| formula | symmetry | system | theory | volume per atom [A^3/atom] |
|---|---|---|---|---|
| MgCdTe2 | R3m, No. 160 | -3% [0001] uniaxial strain | GGA-PBEsol | 33.4 |
| La2AlSbTe6 | Cm | - | r2SCAN+D3(BJ)-ATM | 36.3 |